DFT results

DFT-HSE06 predicts that the (11-20) face of Ir2BiO6 [P-31m] (5.3 Å film) (remark: not the ground state; doubtful) has a calculated VBM–CBM gap of 0.5 eV.
DFT-PBEsol gives the (100) face of Fe8Al2Si [C2/m] (10.0 Å film) a D(E) averaged from about 0.2 eV below to about 0.2 eV above EF of 1.000 states/eV per atom, a spin polarization near EF of -25.75 % and a largest single-site spin moment (m_max) of 2.555 μB.
r2SCAN+rVV10 predicts that the (110) surface of CaMgAuAl [C2/m] (8.1 Å film) has an E_vac − EF of 4.0 eV.
HSE03 predicts that a B_i^× center in BaAgZn2 [R-3m] (32-atom cell) has a D(E) averaged from about 0.4 eV below to about 0.4 eV above EF of 0.517 states/eV per atom.
DFT-PBEsol gives the (010) face of PtAg3 [C2/m] (7.1 Å film) an E_vac − EF of 4.5 eV.
HISS gives a V_C^× center (next to 3 Nb and 3 Ta) in Ta5Nb3C4 [Cm] (36-atom cell) a D(E) averaged from about 0.4 eV below to about 0.4 eV above EF of 0.261 states/eV per atom.
DFT-r2SCAN gives the (10-10) surface of Ru2RhAl3 [P-3m1] (18.2 Å film) a D(E) averaged from about 0.2 eV below to about 0.2 eV above EF of 0.516 states/eV per atom.
DFT-r2SCAN predicts that Br substituting for S (6-fold site) in Nb3S4 [P63/m] (6.25% Br) has an a-axis lattice constant of 9.743 Å, a c lattice constant of 3.401 Å, an average distance from the impurity site to the 6 nearest atoms of 2.770 Å and a relative change in mean atomic volume of 2.500 %.
DFT-r2SCAN gives an Au_Ni center in CaNiGa4 [Pmma] (1 in 4) a D(E) averaged from about 0.4 eV below to about 0.4 eV above EF of 0.318 states/eV per atom.
BEEF-vdW predicts that Hf3Ta3Ir10 [P2/m] (remark: doubtful: it includes the strain energy of another functional's geometry) has a formation enthalpy of -0.7 eV/atom.
HSEsol gives the (101) face of Ti4CoBi2 [I4/mcm] (10.9 Å film) a D(E) averaged from about 0.2 eV below to about 0.2 eV above EF of 0.488 states/eV per atom.
PET-OMat-S (machine-learned potential) predicts that a Fe_Ru center in Sc3RuAl2 [P4/mmm] (1 in 4) has a substitution energy of 1.1 eV.
GFN1-xTB (tight binding) gives SnGeSi4N8 [Pm] a calculated largest energy gap near the Fermi level of 1.816 eV and a calculated occupied-unoccupied gap of 1.816 eV.
DFT-r2SCAN gives a Ta_Mo^× center in Ta2Mo [I4/mmm] (27-atom cell) a D(E) averaged from about 0.4 eV below to about 0.4 eV above EF of 0.947 states/eV per atom.
DFT-r2SCAN gives a Br_S center in silver(II) sulphate [P-1] (1 in 6) a D(E) averaged from about 0.4 eV below to about 0.4 eV above EF of 0.322 states/eV per atom.
optB88-vdW gives the (010) face of In3Al2N3P2 [Cm] (5.4 Å film) (remark: doubtful: it includes the strain energy of another functional's geometry) a γ_surf of 1.2 J/m².